First-principles data

monoclinic Hf2Zr4C3N3 (C2/m) was studied in MACE-MPA-0 (machine-learned potential), where its bulk modulus equals 240 GPa.
triclinic GaAl4AsSb4 (P1) was studied in PET-OMat-S+D3(BJ) (machine-learned potential), where its bulk modulus equals 57 GPa.